Computed values

CuFeO(AsO4) in #62
functional: a study of an altermagnet's splitting in HSE06 (with r2SCAN's k-mesh correction)
remark: from a coarse k-mesh
mean altermagnetic spin-splitting energy calculated with the HSE06 hybrid functional: 0.016 eV

LiFeF4 in #109
functional: a study of an altermagnet's splitting in HSE06 (with r2SCAN's k-mesh correction)
mean altermagnetic spin-splitting energy calculated with the HSE06 hybrid functional: 0.062 eV

Mo2HF7 in #109
functional: a study of an altermagnet's splitting in HSE06 (with r2SCAN+U's k-mesh correction)
mean altermagnetic spin-splitting energy calculated with the HSE06 hybrid functional: 0.054 eV

RbMnI3 in Imma
functional: a study of an altermagnet's splitting in HSE06 (with r2SCAN's k-mesh correction)
mean altermagnetic spin-splitting energy calculated with the HSE06 hybrid functional: 0.023 eV

double perovskite Sr2YbRuO6
functional: a test of r2SCAN's magnetic order (no splitting calculated)
mean altermagnetic spin-splitting energy calculated with the HSE06 hybrid functional: 0.000 eV

MnPd2F6 in #136
functional: a study of an altermagnet's splitting in HSE06 (with r2SCAN+U's k-mesh correction)
mean altermagnetic spin-splitting energy calculated with the HSE06 hybrid functional: 0.032 eV

Rb2Mn3Te4 in Ibam
functional: a test of r2SCAN's magnetic order (no splitting calculated)
mean altermagnetic spin-splitting energy calculated with the HSE06 hybrid functional: 0.000 eV

molybdenum pentoxide in #70
functional: a study of an altermagnet's splitting in HSE06 (with r2SCAN+U's k-mesh correction)
remark: from a coarse k-mesh
mean altermagnetic spin-splitting energy calculated with the HSE06 hybrid functional: 0.576 eV